Relaxed structures from a DFT study of Pt on Al's site in YAl3N4 (Cm)

They can include metastable forms and reference structures, such as a clean host or a free molecule. Learned potentials proposed many of the starting structures, and made any amorphous part.

A periodic cell (Al26N36PtY9, charge +1, atomic moments summing to 1.5 μB), relaxed in r2SCAN with forces of up to 0.27 eV/Å left:
72
Lattice="0 -9.8123 0 9.1326 0 5.0285 -8.6343 -4.9061 5.0669" pbc="T T T"
Y 0.009 -9.814 0.025
N 0.125 -8.159 1.351
N 0.143 -4.907 1.424
N 0.124 -1.655 1.353
Al 1.806 -8.098 2.112
Al 1.857 -4.906 2.132
Al 1.805 -1.714 2.111
Al -1.33 -8.15 2.509
Al -1.361 -4.907 2.508
Al -1.332 -1.663 2.511
N -1.17 -9.812 3.429
N 4.776 -4.906 3.411
N 4.867 -7.926 3.538
N 4.868 -1.883 3.537
N -1.281 -6.529 3.552
N -1.282 -3.285 3.554
N -4.596 -9.812 3.948
N -4.61 -6.561 3.929
N -4.613 -3.252 3.928
N 1.291 -8.156 3.961
N 1.302 -4.906 3.999
N 1.29 -1.655 3.959
Al -5.504 -4.908 4.345
Al -5.479 -11.438 4.438
Al -5.478 -8.186 4.438
Al 0.42 -9.812 4.468
Al 0.388 -6.533 4.501
Al 6.386 -4.905 4.46
Al 0.388 -3.281 4.502
Al 6.409 -8.035 4.579
Al 6.409 -1.776 4.579
Y -2.66 -9.811 5.007
Y 3.27 -8.184 4.981
Y 3.272 -4.91 5.033
Y 3.269 -1.633 4.981
Y -8.539 -11.409 5.082
Y -8.538 -8.217 5.082
Y -2.786 -6.41 5.219
Y -2.789 -3.403 5.218
N -2.542 -11.475 6.347
N 3.401 -9.816 6.347
N -2.542 -8.151 6.348
N -4.574 -4.909 6.27
N 3.386 -6.566 6.36
N -6.002 -4.906 6.401
N 3.385 -3.253 6.358
N -5.807 -11.444 6.524
N 0.124 -9.812 6.487
N -5.807 -8.181 6.524
N 6.078 -8.166 6.524
N 0.12 -6.549 6.524
N 6.042 -4.906 6.491
N 0.122 -3.263 6.525
N 6.077 -1.648 6.526
Al -0.829 -11.434 7.133
Al 5.094 -9.813 7.11
Al -0.829 -8.19 7.135
Al 5.092 -6.553 7.121
Al 5.091 -3.26 7.122
Al -0.642 -4.906 7.196
Al -4.016 -11.383 7.481
Al 1.917 -9.814 7.457
Al -4.016 -8.242 7.482
Al 1.918 -6.574 7.471
Al 1.918 -3.242 7.472
Pt -3.244 -4.904 7.701
N 1.954 -4.909 8.424
N 2.038 -11.435 8.459
N 2.039 -8.193 8.458
N -1.306 -11.403 9.013
N -1.305 -8.219 9.013
N -1.466 -4.906 9.007

A periodic cell (Al26N36PtY9, charge +3), relaxed in r2SCAN with forces of up to 0.74 eV/Å left:
72
Lattice="0 -9.8123 0 9.1326 0 5.0285 -8.6343 -4.9061 5.0669" pbc="T T T"
Y -0.001 -9.813 0.135
N 0.113 -8.114 1.37
N 0.143 -4.909 1.43
N 0.111 -1.702 1.372
Al 1.758 -8.016 2.147
Al 1.847 -4.906 2.144
Al 1.756 -1.794 2.146
Al -1.348 -8.14 2.516
Al -1.361 -4.908 2.509
Al -1.351 -1.675 2.518
N -1.153 -9.813 3.408
N 4.772 -4.907 3.426
N 4.935 -7.957 3.497
N 4.938 -1.855 3.491
N -1.299 -6.529 3.572
N -1.302 -3.286 3.572
N -4.584 -9.808 3.942
N -4.62 -6.528 3.947
N -4.62 -3.277 3.945
N 1.313 -8.149 3.977
N 1.288 -4.904 4.007
N 1.312 -1.661 3.977
Al -5.577 -4.904 4.23
Al -5.473 -11.432 4.439
Al -5.475 -8.188 4.438
Al 0.434 -9.811 4.467
Al 0.382 -6.531 4.504
Al 6.393 -4.905 4.471
Al 0.379 -3.281 4.505
Al 6.469 -8.044 4.567
Al 6.468 -1.768 4.564
Y -2.64 -9.819 4.986
Y 3.298 -8.164 4.987
Y 3.251 -4.912 5.048
Y 3.301 -1.647 4.984
Y -8.538 -11.395 5.067
Y -8.536 -8.234 5.069
Y -2.774 -6.403 5.232
Y -2.777 -3.413 5.23
N -2.549 -11.488 6.33
N 3.402 -9.814 6.317
N -2.55 -8.145 6.328
N -6.052 -4.908 6.306
N -4.698 -4.912 6.348
N 3.399 -6.564 6.378
N 3.4 -3.254 6.375
N -5.8 -11.443 6.543
N 0.119 -9.814 6.475
N -5.8 -8.18 6.543
N 6.079 -8.166 6.506
N 0.106 -6.565 6.505
N 6.051 -4.905 6.493
N 0.11 -3.252 6.507
N 6.078 -1.647 6.506
Al -0.833 -11.423 7.127
Al 5.096 -9.812 7.101
Al -0.835 -8.206 7.128
Al 5.116 -6.544 7.12
Al 5.116 -3.266 7.12
Al 1.915 -12.983 7.44
Al 1.918 -9.812 7.44
Al 1.914 -6.64 7.44
Al -0.21 -4.908 7.387
Al -4.013 -11.367 7.462
Al -4.015 -8.261 7.462
Pt -3.523 -4.904 7.789
N 1.769 -4.906 8.338
N 2.053 -11.418 8.453
N 2.051 -8.204 8.453
N -1.45 -4.905 8.947
N -1.301 -11.394 9.002
N -1.299 -8.229 9.003

A periodic cell (Al26N36PtY9, charge +3, atomic moments summing to 1.6 μB), relaxed in r2SCAN with forces of up to 0.32 eV/Å left:
72
Lattice="0 -9.8123 0 9.1326 0 5.0285 -8.6343 -4.9061 5.0669" pbc="T T T"
Y 0.047 -9.814 0.151
N 0.1 -8.099 1.375
N 0.113 -4.909 1.438
N 0.1 -1.717 1.376
Al 1.77 -8.048 2.128
Al 1.821 -4.907 2.146
Al 1.77 -1.764 2.129
Al -1.352 -8.131 2.527
Al -1.381 -4.907 2.533
Al -1.352 -1.685 2.528
N -1.13 -9.814 3.395
N 5.001 -7.941 3.41
N 4.742 -4.907 3.429
N 5.01 -1.872 3.403
N -1.326 -6.53 3.6
N -1.327 -3.285 3.602
N -4.591 -9.809 3.923
N -4.631 -6.532 3.949
N -4.631 -3.273 3.946
N 1.328 -8.142 3.978
N 1.268 -4.905 4.008
N 1.331 -1.667 3.978
Al -5.565 -4.905 4.301
Al -5.481 -11.428 4.43
Al -5.481 -8.193 4.431
Al 0.453 -9.812 4.465
Al 0.37 -6.536 4.509
Al 6.362 -4.905 4.48
Al 0.37 -3.275 4.51
Al 6.484 -8.043 4.599
Al 6.488 -1.766 4.599
Y 3.344 -8.169 4.933
Y 3.349 -1.647 4.929
Y -2.637 -9.817 4.952
Y 3.229 -4.908 5.05
Y -8.542 -11.388 5.065
Y -8.542 -8.241 5.066
Y -2.808 -6.385 5.278
Y -2.814 -3.434 5.277
N -2.562 -11.466 6.32
N 3.391 -9.816 6.278
N -2.562 -8.168 6.319
N 3.397 -6.589 6.354
N -6.067 -4.907 6.367
N -4.662 -4.907 6.363
N 3.396 -3.226 6.351
N -5.816 -11.434 6.532
N 0.114 -9.812 6.474
N -5.817 -8.191 6.533
N 6.067 -8.162 6.508
N 0.107 -6.566 6.517
N 6.032 -4.905 6.499
N 0.11 -3.245 6.518
N 6.067 -1.65 6.509
Al -0.845 -11.417 7.122
Al 5.079 -9.812 7.089
Al -0.844 -8.209 7.121
Al 5.101 -6.542 7.132
Al 5.1 -3.268 7.13
Al 1.926 -12.972 7.437
Al -4.045 -11.333 7.428
Al 1.913 -9.813 7.418
Al -4.046 -8.297 7.426
Al 1.925 -6.653 7.439
Al -0.177 -4.905 7.397
Pt -3.364 -4.905 7.873
N 1.777 -4.907 8.322
N 2.048 -11.41 8.448
N 2.048 -8.216 8.448
N -1.324 -11.389 9.005
N -1.324 -8.232 9.004
N -1.407 -4.904 8.998

A periodic cell (Al26N36PtY9, charge -1), relaxed in r2SCAN with forces of up to 0.17 eV/Å left:
72
Lattice="0 -9.8123 0 9.1326 0 5.0285 -8.6343 -4.9061 5.0669" pbc="T T T"
Y 0.139 -9.785 0.099
N 0.068 -8.073 1.36
N 0.122 -4.888 1.382
N 0.092 -1.694 1.366
Al 1.772 -8.091 2.087
Al 1.837 -4.907 2.098
Al 1.793 -1.709 2.084
Al -1.375 -8.152 2.481
Al -1.364 -4.902 2.486
Al -1.368 -1.668 2.481
N -1.186 -9.821 3.419
N 4.746 -4.833 3.406
N 4.921 -1.74 3.426
N -1.249 -6.521 3.497
N -1.274 -3.282 3.528
N 4.764 -7.894 3.607
N -4.633 -9.833 3.949
N 1.26 -8.164 3.941
N -4.654 -6.561 3.926
N -4.633 -3.293 3.944
N 1.29 -4.91 3.973
N 1.293 -1.663 3.958
N 7.329 -9.768 4.055
Al -5.513 -8.199 4.444
Al -5.554 -4.928 4.363
Al 6.356 -4.884 4.438
Al -5.513 -11.467 4.464
Al 0.411 -9.822 4.455
Al 6.356 -8.136 4.482
Al 0.382 -6.54 4.496
Al 0.382 -3.286 4.503
Al 6.456 -1.602 4.477
Y 3.303 -1.645 4.931
Y -2.689 -9.859 5
Y 3.223 -8.219 4.995
Y 3.255 -4.954 5.014
Y -8.586 -8.193 5.054
Y -2.759 -6.537 5.114
Y -2.764 -3.372 5.201
N -6.207 -14.64 6.302
N 3.383 -9.88 6.346
N -2.52 -8.233 6.34
N 3.365 -3.269 6.325
N -2.557 -11.454 6.387
N 3.353 -6.578 6.367
N -5.831 -11.43 6.519
N 0.13 -9.834 6.485
N -5.838 -8.203 6.502
N 6.032 -8.182 6.547
N 0.137 -6.573 6.522
N 6.02 -4.913 6.489
N 0.109 -3.276 6.514
N 6.039 -1.654 6.507
N -2.444 -4.99 6.594
Al -0.849 -11.449 7.133
Al 5.071 -9.826 7.106
Al -0.832 -8.198 7.121
Al 5.056 -6.57 7.105
Pt -4.409 -5.244 7.144
Al 5.064 -3.275 7.112
Al -0.752 -4.93 7.268
Al -4.004 -8.185 7.446
Al 1.884 -3.27 7.444
Al -4.021 -11.393 7.54
Al 1.905 -9.852 7.453
Al 1.882 -6.582 7.458
N 2.019 -8.22 8.448
N 1.961 -4.92 8.393
N 2.022 -11.474 8.46
N -1.364 -11.396 8.995
N -1.35 -8.182 8.999
Y 0.524 -11.403 10.076

A periodic cell (Al26N36PtY9, charge -1, atomic moments summing to 1.6 μB), relaxed in r2SCAN with forces of up to 0.14 eV/Å left:
72
Lattice="0 -9.8123 0 9.1326 0 5.0285 -8.6343 -4.9061 5.0669" pbc="T T T"
Y 0.148 -0.007 0.089
N 0.067 -8.102 1.356
N 0.136 -4.912 1.385
N 0.064 -1.724 1.355
Al 1.777 -8.144 2.075
Al 1.847 -4.909 2.108
Al 1.775 -1.676 2.073
Al -1.373 -8.156 2.482
Al -1.351 -4.911 2.495
Al -1.374 -1.664 2.483
N -1.192 -9.816 3.428
N 4.731 -4.907 3.435
N 4.856 -8.055 3.49
N -1.259 -6.536 3.509
N -1.257 -3.286 3.508
N 4.851 -1.755 3.487
N 1.27 -8.167 3.946
N -4.642 -6.537 3.95
N 1.27 -1.648 3.943
N -4.637 -9.815 3.959
N 1.285 -4.908 3.976
N -4.644 -3.283 3.952
Al -5.567 -4.91 4.381
Al -5.51 -11.455 4.468
Al 0.405 -9.814 4.462
Al -5.511 -8.175 4.467
Al 6.42 -8.191 4.486
Al 0.383 -6.544 4.497
Al 6.346 -4.907 4.462
Al 0.383 -3.274 4.497
Al 6.419 -1.621 4.483
Y -2.695 -9.811 5.011
Y 3.258 -8.202 4.952
Y 3.229 -4.91 5.044
Y 3.256 -1.616 4.952
Y -8.607 -11.42 5.054
Y -8.61 -8.217 5.052
Y -2.745 -13.135 5.157
Y -2.747 -6.486 5.161
N 3.373 -9.815 6.346
N 3.376 -6.58 6.343
N -6.251 -4.913 6.263
N 3.377 -3.237 6.344
N -2.538 -11.42 6.377
N -2.539 -8.204 6.378
N -5.816 -11.452 6.531
N 0.129 -9.813 6.501
N -5.816 -8.18 6.532
N 6.033 -8.18 6.527
N 0.142 -6.57 6.516
N -2.392 -4.903 6.534
N 6.025 -4.908 6.501
N 0.144 -3.243 6.515
N 6.032 -1.637 6.528
Al -0.838 -11.439 7.133
Al 5.061 -9.815 7.113
Al -0.84 -8.186 7.133
Al 5.067 -6.56 7.122
Al 5.067 -3.258 7.121
Al -0.727 -4.906 7.243
Pt -4.405 -4.896 7.312
Al -4.005 -11.424 7.506
Al 1.906 -9.815 7.465
Al -4.007 -8.201 7.505
Al 1.893 -6.572 7.451
Al 1.895 -3.245 7.452
N 1.966 -4.909 8.373
N 2.024 -11.443 8.468
N 2.024 -8.186 8.468
N -1.377 -11.421 9.007
N -1.381 -8.202 9.007
N -1.292 -4.906 9.107

A periodic cell (Al26N36PtY9, charge -3), relaxed in r2SCAN with forces of up to 0.23 eV/Å left:
72
Lattice="0 -9.8123 0 9.1326 0 5.0285 -8.6343 -4.9061 5.0669" pbc="T T T"
N 0.044 -8.083 1.351
N 0.114 -4.914 1.403
N 0.117 -1.667 1.391
Al 1.793 -8.143 2.03
Al 1.84 -4.918 2.097
Al 1.883 -1.588 2.097
Pt 4.013 -0.476 2.349
Al -1.382 -8.154 2.485
Al -1.378 -4.919 2.498
Al -1.329 -1.663 2.518
N 4.762 -4.852 3.387
N -1.217 -9.802 3.45
N -1.269 -6.538 3.505
N -1.282 -3.304 3.516
N 4.802 -7.878 3.595
N 4.923 -1.867 3.64
N -4.632 -9.827 3.947
N 1.247 -8.175 3.913
N -4.67 -6.543 3.911
N -4.645 -3.277 3.907
N 1.298 -4.919 3.982
N 1.176 -1.672 3.976
Al -5.581 -4.893 4.334
Al -5.517 -8.19 4.449
Al 6.375 -4.885 4.426
Al -5.51 -11.466 4.455
Al 0.384 -9.82 4.464
Al 6.378 -8.159 4.464
Al 0.372 -6.553 4.492
Al 0.355 -3.296 4.509
Al 6.469 -1.628 4.544
Y 3.236 -8.266 4.924
Y 3.201 -1.638 4.911
Y -8.601 -11.403 5.049
Y -2.709 -9.804 5.038
Y 3.282 -4.951 5.009
Y -8.464 -14.704 5.144
Y -8.521 -8.183 5.111
Y -2.792 -13.151 5.185
Y -2.789 -6.493 5.154
N -6.25 -14.579 6.113
N 3.355 -6.616 6.32
N 3.38 -3.278 6.316
N -2.526 -11.417 6.385
N 3.389 -9.873 6.351
N -2.511 -8.194 6.4
N -2.381 -4.925 6.438
N -5.822 -11.437 6.509
N 0.138 -9.813 6.5
N -5.865 -8.246 6.461
N 6.035 -8.192 6.54
N 0.155 -6.589 6.507
N 6.015 -4.923 6.476
N 0.141 -3.247 6.516
N 6.083 -1.647 6.561
Al -0.827 -11.443 7.128
Al 5.078 -9.839 7.103
Al 5.042 -6.585 7.093
Al 5.07 -3.259 7.094
Al -0.816 -8.179 7.154
Al -0.765 -4.918 7.209
Al 1.89 -6.588 7.426
Al 1.895 -3.269 7.42
Al -3.997 -11.393 7.529
Al 1.914 -9.837 7.455
Al -4.016 -8.136 7.499
N 1.952 -4.927 8.326
N 2.023 -8.21 8.445
N 2.024 -11.468 8.456
N -1.342 -11.405 8.994
N -1.281 -8.203 9.041
N -1.301 -14.699 9.093

A periodic cell (Al26N36PtY9, charge -2, atomic moments summing to 0.8 μB), relaxed in r2SCAN with forces of up to 0.19 eV/Å left:
72
Lattice="0 -9.8123 0 9.1326 0 5.0285 -8.6343 -4.9061 5.0669" pbc="T T T"
Y 0.146 -9.792 0.095
N 0.05 -8.072 1.354
N 0.118 -4.898 1.394
N 0.094 -1.692 1.376
Al 1.772 -8.111 2.06
Al 1.838 -4.909 2.1
Al 1.833 -1.649 2.072
Al -1.38 -8.149 2.484
Al -1.369 -4.908 2.496
Al -1.358 -1.67 2.496
N -1.199 -9.813 3.43
N 4.755 -4.851 3.394
N -1.257 -6.526 3.506
N -1.279 -3.29 3.53
N 4.911 -1.803 3.521
N 4.78 -7.889 3.612
N 1.255 -8.168 3.926
N -4.668 -6.553 3.919
N -4.647 -3.286 3.931
N -4.632 -9.829 3.952
N 7.33 -9.783 4.046
N 1.295 -4.911 3.978
N 1.258 -1.658 3.95
Al -5.513 -8.194 4.45
Al -5.57 -4.914 4.383
Al 6.363 -4.89 4.43
Al -5.513 -11.466 4.46
Al 0.401 -9.82 4.453
Al 6.367 -8.149 4.478
Al 0.38 -6.543 4.496
Al 0.376 -3.282 4.5
Al 6.451 -1.62 4.499
Y 3.27 -1.64 4.917
Y -2.697 -9.847 5.02
Y 3.226 -8.22 4.971
Y 3.271 -4.947 5.008
Y -8.564 -8.192 5.073
Y -2.778 -6.522 5.133
Y -2.785 -3.38 5.205
N -6.26 -14.626 6.231
N 3.388 -9.869 6.345
N 3.355 -6.584 6.349
N 3.371 -3.267 6.318
N -2.544 -11.454 6.386
N -2.515 -8.224 6.362
N -5.83 -11.433 6.514
N 0.135 -9.828 6.487
N -5.848 -8.214 6.492
N 6.032 -8.185 6.548
N 0.153 -6.582 6.517
N -2.407 -4.976 6.539
N 6.018 -4.915 6.486
N 0.129 -3.264 6.512
N 6.054 -1.651 6.533
Al -0.838 -11.452 7.129
Al 5.072 -9.83 7.107
Al -0.824 -8.192 7.131
Al 5.05 -6.572 7.104
Al 5.062 -3.266 7.109
Pt -4.452 -5.256 7.188
Al -0.748 -4.927 7.245
Al 1.893 -3.269 7.435
Al -4.011 -11.402 7.536
Al 1.911 -9.846 7.451
Al -4.004 -8.168 7.474
Al 1.89 -6.581 7.451
N 2.023 -8.217 8.448
N 1.955 -4.921 8.372
N 2.023 -11.469 8.457
N -1.353 -11.403 8.993
N -1.322 -8.197 9.012
Y 0.528 -11.401 10.075

A periodic cell (Al26N36PtY9, atomic moments summing to 0.8 μB), relaxed in r2SCAN with forces of up to 0.14 eV/Å left:
72
Lattice="0 -9.8123 0 9.1326 0 5.0285 -8.6343 -4.9061 5.0669" pbc="T T T"
Y 0.156 -9.784 0.103
N 0.062 -8.057 1.347
N 0.127 -4.883 1.371
N 0.092 -1.692 1.359
Al 1.754 -8.081 2.085
Al 1.834 -4.9 2.101
Al 1.779 -1.691 2.094
Al -1.381 -8.147 2.462
Al -1.354 -4.898 2.485
Al -1.367 -1.655 2.473
N -1.182 -9.806 3.407
N 4.795 -8.095 3.431
N 4.717 -4.91 3.435
N 4.914 -1.752 3.426
N -1.259 -6.525 3.499
N -1.266 -3.271 3.514
N -4.64 -9.822 3.943
N 1.277 -8.157 3.951
N -4.637 -6.539 3.954
N 1.275 -4.905 3.969
N -4.623 -3.283 3.958
N 1.294 -1.652 3.961
N 7.352 -0.003 4.054
Al -5.553 -4.906 4.367
Al -5.517 -11.458 4.467
Al 0.412 -9.814 4.458
Al -5.508 -8.185 4.453
Al 6.394 -8.206 4.458
Al 0.382 -6.541 4.492
Al 6.332 -4.914 4.463
Al 0.383 -3.274 4.497
Al 6.458 -1.631 4.488
Y 3.293 -1.64 4.947
Y -2.693 -9.854 4.983
Y 3.248 -8.205 4.975
Y 3.211 -4.917 5.045
Y -2.732 -6.536 5.136
Y -2.736 -3.37 5.174
N -6.189 -14.635 6.34
N 3.363 -9.845 6.33
N 3.37 -6.581 6.35
N 3.371 -3.243 6.347
N -2.561 -11.456 6.363
N -2.535 -8.248 6.352
N -5.827 -11.428 6.526
N 0.121 -9.834 6.494
N -5.816 -8.174 6.527
N 6.013 -8.184 6.505
N 0.132 -6.577 6.516
N 6.023 -4.912 6.499
N 0.11 -3.276 6.513
N 6.033 -1.646 6.504
N -2.43 -4.979 6.614
Al -0.859 -11.454 7.123
Al 5.054 -9.821 7.101
Al -0.84 -8.213 7.126
Al 5.066 -6.557 7.114
Al 5.072 -3.266 7.121
Pt -4.357 -5.086 7.286
Al -0.721 -4.938 7.27
Al -4.036 -11.421 7.484
Al 1.898 -9.838 7.457
Al -4.005 -8.238 7.467
Al 1.889 -6.584 7.455
Al 1.882 -3.253 7.454
N 1.97 -4.918 8.389
N 2.015 -11.461 8.469
N 2.026 -8.205 8.454
N -1.423 -11.442 8.989
N -1.379 -8.218 9.004
Y 0.49 -11.389 10.059
Y 0.534 -8.186 10.071

A periodic cell (Al26N36PtY9, atomic moments summing to 2.4 μB), relaxed in r2SCAN with forces of up to 0.23 eV/Å left:
72
Lattice="0 -9.8123 0 9.1326 0 5.0285 -8.6343 -4.9061 5.0669" pbc="T T T"
Y 0.115 -0.008 0.063
N 0.087 -8.119 1.34
N 0.089 -1.705 1.342
N 0.14 -4.913 1.365
Al 1.781 -8.132 2.076
Al 1.845 -4.913 2.097
Al 1.783 -1.688 2.076
Al -1.364 -8.167 2.462
Al -1.344 -4.916 2.472
Al -1.361 -1.659 2.467
N -1.191 -9.819 3.414
N 4.723 -4.921 3.428
N 4.814 -8.051 3.472
N -1.243 -6.545 3.479
N -1.244 -3.285 3.478
N 4.817 -1.797 3.493
N 1.281 -8.172 3.942
N 1.28 -1.652 3.941
N -4.637 -9.82 3.956
N -4.643 -6.539 3.957
N 1.286 -4.912 3.965
N -4.641 -3.291 3.959
Al -5.566 -4.913 4.384
Al -5.516 -11.459 4.466
Al 0.407 -9.818 4.452
Al -5.515 -8.183 4.463
Al 6.404 -8.19 4.484
Al 0.389 -6.546 4.482
Al 6.335 -4.916 4.457
Al 0.387 -3.281 4.481
Al 6.411 -1.642 4.505
Y -2.69 -9.817 5.002
Y 3.241 -8.195 4.99
Y 3.223 -4.92 5.04
Y 3.234 -1.64 5
Y -2.728 -6.519 5.105
Y -2.728 -3.308 5.106
N -6.133 -4.902 6.344
N -2.548 -11.433 6.362
N 3.367 -9.823 6.356
N -2.55 -8.202 6.369
N 3.369 -6.575 6.357
N 3.369 -3.263 6.363
N -5.817 -11.456 6.523
N 0.12 -9.821 6.494
N -5.814 -8.183 6.526
N 6.028 -8.184 6.511
N 0.124 -6.568 6.509
N -2.428 -4.912 6.486
N 6.025 -4.915 6.495
N 0.125 -3.262 6.508
N 6.03 -1.645 6.515
Al -0.85 -11.446 7.123
Al 5.059 -9.82 7.114
Al -0.85 -8.194 7.126
Al 5.066 -6.558 7.117
Al 5.067 -3.274 7.119
Al -0.74 -4.915 7.221
Pt -4.271 -4.964 7.433
Al -4.024 -11.415 7.477
Al 1.893 -9.819 7.469
Al -4.025 -8.239 7.481
Al 1.883 -6.575 7.456
Al 1.881 -3.256 7.461
N 1.961 -4.917 8.393
N 2.016 -11.451 8.465
N 2.016 -8.19 8.466
N -1.4 -11.438 8.997
N -1.398 -8.204 9.003
N -1.323 -4.918 9.085
Y 0.513 -11.426 10.07
Y 0.517 -8.212 10.073

A periodic cell (Al26N36PtY9, charge +2, atomic moments summing to 0.8 μB), relaxed in r2SCAN with forces of up to 0.28 eV/Å left:
72
Lattice="0 -9.8123 0 9.1326 0 5.0285 -8.6343 -4.9061 5.0669" pbc="T T T"
Y -0.004 -9.815 0.132
N 0.112 -8.115 1.375
N 0.124 -4.909 1.436
N 0.111 -1.702 1.379
Al 1.791 -8.07 2.121
Al 1.837 -4.907 2.14
Al 1.791 -1.743 2.121
Al -1.349 -8.133 2.519
Al -1.375 -4.908 2.527
Al -1.351 -1.682 2.521
N -1.147 -9.813 3.403
N 4.763 -4.907 3.429
N 4.933 -7.929 3.466
N 4.937 -1.882 3.461
N -1.316 -6.528 3.587
N -1.317 -3.287 3.589
N -4.588 -9.809 3.928
N -4.632 -6.537 3.943
N -4.633 -3.269 3.942
N 1.308 -8.148 3.969
N 1.282 -4.905 4.006
N 1.311 -1.664 3.97
Al -5.56 -4.906 4.325
Al -5.477 -11.428 4.433
Al -5.477 -8.192 4.434
Al 0.439 -9.813 4.464
Al 0.374 -6.535 4.503
Al 6.385 -4.905 4.47
Al 0.373 -3.278 4.505
Al 6.449 -8.025 4.564
Al 6.451 -1.786 4.562
Y 3.312 -1.644 4.95
Y -2.642 -9.816 4.968
Y 3.308 -8.17 4.951
Y 3.247 -4.909 5.046
Y -8.534 -11.398 5.075
Y -8.531 -8.23 5.076
Y -2.808 -6.393 5.272
Y -2.815 -3.425 5.271
N -2.55 -11.469 6.328
N 3.403 -9.815 6.297
N -2.549 -8.164 6.327
N -4.639 -4.908 6.326
N 3.393 -6.571 6.359
N -6.061 -4.906 6.367
N 3.392 -3.244 6.358
N -5.811 -11.433 6.524
N 0.122 -9.814 6.475
N -5.811 -8.191 6.524
N 6.072 -8.157 6.507
N 0.113 -6.564 6.514
N 6.041 -4.905 6.497
N 0.115 -3.25 6.516
N 6.072 -1.656 6.508
Al -0.835 -11.422 7.126
Al 5.093 -9.812 7.089
Al -0.835 -8.206 7.126
Al 5.098 -6.542 7.128
Al 5.096 -3.268 7.128
Al 1.924 -12.993 7.448
Al 1.923 -9.813 7.427
Al 1.925 -6.63 7.449
Al -0.261 -4.907 7.376
Al -4.022 -11.355 7.457
Al -4.022 -8.272 7.456
Pt -3.331 -4.903 7.784
N 2.048 -8.209 8.449
N 1.783 -4.906 8.352
N 2.048 -11.414 8.45
N -1.294 -11.387 9.005
N -1.292 -8.236 9.005
N -1.437 -4.906 8.99

A periodic cell (Al26N36PtY9, charge +4, atomic moments summing to 0.9 μB), relaxed in r2SCAN with forces of up to 0.38 eV/Å left:
72
Lattice="0 -9.8123 0 9.1326 0 5.0285 -8.6343 -4.9061 5.0669" pbc="T T T"
Y 0.057 -9.815 0.151
N 0.108 -8.097 1.381
N 0.13 -4.91 1.429
N 0.107 -1.723 1.379
Al 1.832 -4.905 2.146
Al 1.723 -7.951 2.184
Al 1.725 -1.855 2.181
Al -1.351 -8.14 2.532
Al -1.365 -4.909 2.523
Al -1.351 -1.684 2.531
N -1.122 -9.818 3.401
N 5 -7.966 3.427
N 4.753 -4.908 3.433
N 5.011 -1.851 3.417
N -1.305 -6.534 3.591
N -1.307 -3.287 3.594
N -4.579 -9.809 3.938
N 1.338 -8.136 4.005
N -4.614 -6.524 3.958
N 1.279 -4.903 4.007
N -4.613 -3.278 3.954
N 1.341 -1.669 4.004
Al -5.575 -4.903 4.179
Al -5.47 -11.428 4.433
Al -5.47 -8.192 4.434
Al 0.457 -9.811 4.479
Al 0.38 -6.526 4.525
Al 6.365 -4.905 4.484
Al 0.381 -3.282 4.524
Al 6.5 -8.069 4.596
Al 6.505 -1.739 4.595
Y -2.627 -9.817 4.968
Y 3.36 -8.165 4.963
Y 3.365 -1.648 4.958
Y -8.551 -11.392 5.053
Y -8.554 -8.24 5.054
Y 3.239 -4.909 5.054
Y -2.764 -6.409 5.251
Y -2.767 -3.411 5.252
N -2.559 -11.474 6.329
N 3.4 -9.816 6.304
N -2.559 -8.16 6.327
N -6.025 -4.917 6.299
N 3.407 -6.581 6.376
N -4.729 -4.908 6.374
N 3.411 -3.235 6.369
N 0.119 -9.812 6.483
N 6.078 -8.166 6.506
N 0.107 -6.562 6.516
N 6.046 -4.907 6.5
N 0.111 -3.246 6.517
N 6.079 -1.645 6.505
N -5.805 -11.441 6.557
N -5.805 -8.182 6.557
Al -0.84 -11.417 7.124
Al 5.095 -9.812 7.104
Al -0.839 -8.207 7.122
Al 5.123 -6.545 7.131
Al 5.124 -3.267 7.128
Al 1.921 -12.962 7.427
Al -4.033 -11.34 7.445
Al 1.917 -9.814 7.433
Al -4.034 -8.294 7.441
Al 1.918 -6.666 7.432
Al -0.164 -4.904 7.403
Pt -3.517 -4.907 7.835
N 1.763 -4.907 8.307
N 2.057 -11.414 8.455
N 2.056 -8.214 8.458
N -1.337 -11.398 9.001
N -1.337 -8.222 8.999
N -1.403 -4.903 8.976

A periodic cell (Al26N36PtY9, charge +1), relaxed in r2SCAN with forces of up to 0.15 eV/Å left:
72
Lattice="0 -9.8123 0 9.1326 0 5.0285 -8.6343 -4.9061 5.0669" pbc="T T T"
N 0.145 -8.2 1.314
N 0.156 -4.906 1.331
N 0.141 -1.616 1.314
Al 1.855 -8.185 2.057
Al 1.874 -4.906 2.05
Al 1.852 -1.628 2.056
Al -1.332 -8.178 2.447
Al -1.336 -4.908 2.419
Al -1.332 -1.639 2.451
Al 4.475 -9.811 2.608
N -1.23 -9.814 3.429
N -1.22 -6.538 3.433
N 4.739 -4.905 3.387
N -1.225 -3.285 3.438
N 4.626 -8.12 3.477
N 4.622 -1.688 3.481
N 1.275 -8.189 3.902
N 1.331 -4.907 3.905
N 1.268 -1.626 3.9
N -4.618 -9.813 3.971
N -4.598 -6.526 3.999
N -4.6 -3.288 3.998
N 6.957 -9.812 4.066
Al 0.392 -9.813 4.42
Al 0.437 -6.536 4.378
Al 6.344 -4.907 4.431
Al 0.433 -3.282 4.378
Al -5.496 -11.45 4.484
Al -5.497 -8.175 4.486
Al 6.231 -8.107 4.507
Al -5.525 -4.909 4.51
Al 6.23 -1.705 4.509
Y 9.021 -9.813 4.993
Y 3.255 -4.913 5.02
Y -8.608 -11.45 5.055
Y 3.129 -11.476 5.091
Y -2.698 -9.809 5.057
Y -8.61 -8.176 5.054
Y 3.138 -8.159 5.09
Y -2.67 -6.478 5.086
Y -2.676 -3.325 5.088
N -2.552 -11.489 6.383
N 3.376 -9.818 6.385
N -2.555 -8.127 6.383
N 0.267 -6.622 6.382
N 3.416 -6.514 6.403
N 3.417 -3.31 6.402
N 0.272 -3.192 6.382
N -5.815 -11.451 6.495
N 0.123 -9.813 6.497
N -5.816 -8.174 6.496
N 6.034 -8.166 6.519
N -5.789 -4.908 6.533
N 6.058 -4.909 6.477
N 6.036 -1.65 6.522
N -2.631 -4.905 6.639
Al -0.844 -11.437 7.129
Al 5.077 -9.816 7.13
Al -0.847 -8.187 7.129
Al 5.105 -6.529 7.145
Al 5.105 -3.288 7.145
Pt -0.795 -4.91 7.221
Al -4.066 -11.445 7.491
Al 1.904 -9.814 7.504
Al -4.067 -8.177 7.492
Al 1.953 -6.539 7.506
Al 1.953 -3.277 7.506
N 2.025 -11.455 8.473
N 2.025 -8.173 8.471
N 1.967 -4.908 8.499
N -1.413 -11.464 8.994
N -1.415 -8.16 8.993
